Simulation summary

| compound | space group | case | theory | net cell magnetic moment change ΔM for one added F atom [Bohr magnetons] |
|---|---|---|---|---|
| Ti4TaN4 | I4/m | interstitial F | r²SCAN | 0.00 |
| ZrNb5C6 | No. 12 | interstitial fluorine atom (F_i) | r²SCAN | 0.00 |
| MoZn7 | No. 225 | interstitial fluorine atom (F_i) | revTPSS | 0.00 |